Calculated properties

r²SCAN+rVV10 run on hydrogen-passivated Si0.5Ge0.5(100)-2×1 surface with a single H bonded to every dimer atom, etch step (*Ge)(*Si)(*SiH)Ge(OH) + H2O(g) + H2O(g) → (*Ge)(*SiH)Ge(OH)2 + *SiH + H2O(g) (H2O breaking the Ge-Si back bond, with a second H2O as the proton's relay), Ge bound before reaction to one O (1.81 Å), two Si (2.40 and 2.48 Å) and another Ge (2.45 Å), of which the 2.40 Å bond breaks, 1.22 nm² in-plane cell (remark: its k-points omit Γ, so the gap may be too wide; one random arrangement of the alloy) finished: lowest unoccupied energy level of the slab relative to vacuum after the reaction step and removal of any gaseous product = -3.42 eV
HSE06-D3(BJ)//r²SCAN+rVV10 run on β-Si3N4(0001) with respective NH2 and NH surface densities of 6.0 and 6.0 nm⁻², reaction N-H* + Ta(NtBu)(NMe2)3 → N-Ta(NtBu)(NMe2)2* + HNMe2 (first ligand exchange), cell area 1.50 nm² finished: slab LUMO energy relative to vacuum after the reaction step (any gaseous product removed) = -0.82 eV